Calculated properties

formula	symmetry	system	functional	result
HfTe	P-6m2, #187	at 2 GPa	HSE12s	calculated energy band gap 0.00 eV
ZnNa2OTe	P4/mmm, #123	-	vdW-DF2	min. optical phonon freq. at Γ (imag. as negative) -60.30 1/cm; reflectance at 589 nm 23.05 %; 589 nm refractive index 2.300; imaginary part of the refractive index at 589 nm 1.032; 193 nm refractive index 1.617; imaginary part of the refractive index at 193 nm 1.480
K2NiF4-type Ca2SiO4	-	-	PET-OMat-S (machine-learned potential)	min. optical phonon freq. at Γ (imag. as negative) 194.0 1/cm
Al5Ta	Cm, #8	-	hybrid DFT (HSE06)	density of states N(E) averaged over approximately E_F ± 0.2 eV 0.298 states/eV per atom
Pb2HfOS3	Immm	on the lattice of Ba2HfOS3	DFT (r2SCAN)	calculated minimum direct band gap 1.637 eV
ordered AlP0.6Sb0.4	R3m, #160	-	PET-MAD-S 1.6 (machine-learned potential)	min. optical phonon freq. at Γ (imag. as negative) 43.55 1/cm
PtCo2Ti	P4/mmm, #123	-2.25% biaxial strain in the (001) plane	DFT-PBEsol	calculated energy band gap 0.00 eV
ordered Sn0.2Ge0.8	R3m, #160	at 1.5 GPa	DFT (LDA)	density of states N(E) averaged over approximately E_F ± 0.2 eV 0.035 states/eV per atom